Simulation summary

According to LAK on r²SCAN geometries, 3C-SiC (F-43m) with S on 6.25% of the Si sites (3.0×10²¹ cm⁻³) (periodic array of neutral dopants, at the undoped r2SCAN lattice, site symmetry 3m, no spin-orbit coupling) (remark: not checked against measurements; another form is close in energy, and other methods may prefer it) has a mean energy of the S s level in the conduction band (above the valence band edge) of 3.07 eV, a bottom of the S s level in the conduction band (above the valence band edge) of 2.75 eV, a top of the S s level in the conduction band (above the valence band edge) of 3.27 eV, a filling of the S s level in the conduction band of 0.0 % and a share on S of the S s level in the conduction band of 29 %.